triclinic ordered Sn0.375Ge0.625Se (space group P1)
functional: DFT-r2SCAN
remark: doubtful: it includes the strain energy of another functional's geometry
relative energy taking the Cm atomic ordering with 75% unlike-species pairs as zero: -1.891 meV atom⁻¹

triclinic ordered Ge0.5Si0.5O2 (space group P1)
functional: DFT-PBEsol
relative energy taking the Cm atomic ordering with 75% unlike-species pairs as zero: 1.922 meV atom⁻¹